When gaseous Mo(NHSiH2NHSiH2N(CH3)2)(N(CH3)2)3 is calculated with PW6B95-D3(BJ)//ωB97X-D3(BJ), the singlet–triplet gap (ET − ES) is 24.3 kJ/mol.
When gaseous RhCl3(CO)2 is calculated with r²SCAN-D4//ωB97X-D3(BJ), the singlet–triplet gap (ET − ES) is 43.6 kJ/mol.